Computed values

[PBEsol] Ag1 Al1 Mo5 Ru1 (No. 25), V_Ag⁰, 32-atom cell, from the pure elements: E_form = 1.38 eV
[r2SCAN] Ba2LaTi2O7 (I4/mmm), neutral Ti vacancy, 24-atom cell, from the pure elements (remark: doubtful: it includes the strain energy of another functional's geometry): E_form = 9.76 eV
[PBEsol] C3 Nb1 Ta2 Ti1 (No. 160), V_C⁰ (next to 3 Nb and 3 Ta), 28-atom cell, from the pure elements: E_form = 1.93 eV
[mBEEF] Tl2HgSiTe4 (I-42m), neutral H interstitial, 32-atom cell, from the pure elements (remark: doubtful: it includes the strain energy of another functional's geometry): E_form = 0.87 eV